Calculated properties

According to HSE06 on r2SCAN+rVV10 geometries, polar orthorhombic (Pca21) ZrO<sub>2</sub> with Lu on 6.25% of the cation sites and compensating vacancies on 1.56% of the O sites ((111) epitaxial film, biaxial strain of -2%, alloy modelled by one Zr<sub>30</sub>Lu<sub>2</sub>O<sub>63</sub> SQS, spatially uniform switching by oxygen transit through the metal planes, via Pbcm) has a calculated VBM–CBM gap (at the transition state) of 4.5 eV.

According to DD-RSH-CAM, platinum at an interstitial site in zinc blende GaSb (remark: this charge state isn't settled) has a shortest Pt–Ga separation, defect charge +1 of 2.54 angstrom.

At the DLPNO-CCSD(T)/CBS//B3LYP-D4 plus ωB97M-V/SMD solvation level, Si–O bond cleavage in Si(OH)<sub>2</sub>F-OSiH<sub>3</sub> (a cluster model of SiO<sub>2</sub>) by HF in aqueous solution (1 supplementary explicit water, [etchant] 1 mol/L, associative route offered as an alternative to the lowest one found) (remark: this method missed its lab check; a structure keeps a stray imaginary mode) shows a Gibbs free energy barrier at 25 °C (largest rise from the reactants or any preceding minimum) of 67.3 kJ mol⁻¹.

According to PBEsol on r2SCAN+rVV10 geometries, a coherent, periodic (001) multilayer of perovskite-phase SrTiO<sub>3</sub> and SrHfO<sub>3</sub> (2/2 superlattice, fully relaxed, space group Pmc2₁, pseudocubic axes with a ≤ b) (remark: not checked against measurements) has a mean Z*<sub>aa</sub>(Hf) of 5.77 e, an average Z*<sub>bb</sub>(Hf) of 5.77 e, a mean Hf Born charge Z* parallel to the c axis of 6.43 e, a mean Z*<sub>aa</sub>(O) of -2.79 e, an average Z*<sub>bb</sub>(O) of -2.79 e and a mean O Born charge Z* parallel to the c axis of -2.90 e.

At the r2SCAN + transition-state theory with a kT/h prefactor level, a Si dangling bond (backed by two Si and one Ge, a model of the Pb1 centre) near the interface of SiO<sub>2</sub> on Si<sub>0.5</sub>Ge<sub>0.5</sub>(001) strained to the silicon lattice (1.0 Å into the Si0.5Ge0.5 from interface 1, total charge 0, reaction: Si• + NH3 → Si-NH2 + H) (remark: one path at one site in one model; the bonds that change differ from those named; the released atom ends up bonded, not free; not checked against measurements) shows a decadic logarithm of the forward rate constant in 1/s, corrected for zero-point energy, at 125 °C of -5.8 and a decadic logarithm of the forward rate constant in 1/s, corrected for zero-point energy, at 400 °C of 2.1.

According to DD-PBE0 on HSE06 geometries, La on Zr's site next to W on Hf's site in HfZrO4 (Pc) (polar orthorhombic phase, Hf and Zr in alternate (001) planes, charge -1, spin 1, about C1 symmetry) has a spin population summed over all Hf atoms of 0.03 electrons, a spin population summed over all La atoms of 0.01 electrons, a spin population summed over all O atoms of 0.43 electrons, a spin population summed over all W atoms of 1.49 electrons and a spin population summed over all Zr atoms of 0.05 electrons.

According to PBEsol, a CuInP2S6-type monolayer of AgAlP2S6 (relaxed from a polar start, dipole pointing up) (remark: the same calculation in r2SCAN+rVV10 missed its lab check; it has no polar well) has a z of the mobile cation relative to the layer's middle of 0.000 angstrom.

According to r²SCAN, phosphorus-site silicon in cubic InP (F-43m) (charge -1, Td symmetry, local vibrational mode: the only one, 3-fold degenerate) has a harmonic vibrational frequency of 364 cm^-1, a harmonic wavenumber for a supercell of 64 lattice sites with single-k-point sampling of 368 cm^-1 and a harmonic frequency with the defect's ²⁸Si replaced by ³⁰Si of 356 cm^-1.

According to LAK on r2SCAN geometries, an O atom (bonded to 3 Ga; 3.05 Å from the defect) at an O vacancy holding two H (charge +2; as one H on metal and a hydroxyl; the missing O was bonded to 3 Ga; nearest metals Ga at 1.8 Å, Ga at 1.9 Å, Ga at 2.3 Å, Ga at 3.0 Å and Ga at 3.7 Å) in amorphous-phase Ga<sub>2</sub>O<sub>3</sub> (remark: such values missed their lab check; a learned potential made the glass) has a NQCC C_Q for ¹⁷O of 6.03 MHz.

According to RPBE//rev-vdW-DF2, C<sub>2</sub>H<sub>6</sub>* → C<sub>2</sub>H<sub>5</sub>* + H* on the Sc/Si-terminated ScSi(010) surface (lattice constants c < a < b) has a forward activation barrier from the adsorbed reactant of 1.39 eV and an E<sub>a</sub>,app (from the gas-phase reactant) of 1.46 eV.

At the optB86b-vdW on r2SCAN geometries level, Pt impurity in Ni<sub>3</sub>Si (Pm-3m) (chemical-potential range limited by precipitation of the pure elements or by vacancies forming spontaneously, without other compounds as competing phases) (remark: the same calculation in r2SCAN missed its lab check; this route is in doubt) shows an activation energy for Ni-vacancy-mediated diffusion at equilibrium under Ni-rich conditions, referenced to the most stable site of 2.50 eV and an activation energy for Ni-vacancy-mediated diffusion at equilibrium under Si-rich conditions, referenced to the most stable site of 1.90 eV.

According to r2SCAN+rVV10, the band of the bend of OH bonded to Si (mixed with the Si-O stretch of OH bonded to Si; motion of the slab's own bonds; the lower in wavenumber of 2 such; one mode per cell) on α-cristobalite SiO<sub>2</sub>(101) surface with 4.9 single silanol groups per nm² (A<sub>cell</sub> = 1.6 nm²) has a portion of the band attributable to the stated motion of 48 %.